| Crystal | System | Theory | Remark | Initial-state O 1s core-level binding energy shift relative to the O average in the defect-free film [eV] |
|---|---|---|---|---|
| InGaZnO4 in a low-density amorphous state at 5.24 g/cm³ | O atom (neighbours Ga at 1.83 Å (which has 4 O), Ga at 1.89 Å (4 O), Zn at 1.94 Å (4 O)), non-defective cell, melt-quench realization 4 | r²SCAN | not checked against measurements; a learned potential made the glass | -0.17 |